Calculated properties

Li2YRhO4 (P2/m)
functional: DFT (r2SCAN)
remark: doubtful
directional harmonic mean hole mass ⟨1/mh*⟩⁻¹: 2.474 m_0

ordered Rb0.5Cs0.25K0.25AgS (C2/m), +2% biaxial strain in the (100) plane
functional: DFT (r2SCAN)
cell volume per atom: 28.0 A^3/atom

PtAu2 (I4/mmm)
functional: hybrid DFT (HSE06)
theoretical energy band gap: 0.00 eV

Sc3InAl2N6 (P3m1)
functional: BLYP
average electron effective mass: 0.44 m_0

Ba2GeI6 (R-3m)
functional: optB88-vdW
remark: without LO-TO splitting
highest phonon wavenumber at q = 0 (without LO–TO splitting): 149 1/cm

TaCo2In (Fm-3m), on the lattice of TaRu2In
functional: MACE-MPA-0 (machine-learned potential)
remark: without LO-TO splitting
highest phonon wavenumber at q = 0 (without LO–TO splitting): 155 1/cm

Bi2In2S5O (P1), -2.25% biaxial strain in the (010) plane
functional: DFT (r2SCAN)
remark: without LO-TO splitting
highest phonon wavenumber at q = 0 (without LO–TO splitting): 477 1/cm

ZrTiV2Si2 (P4mm)
functional: PET-MAD-S 1.6 (machine-learned potential)
formation enthalpy: -0.75 eV per atom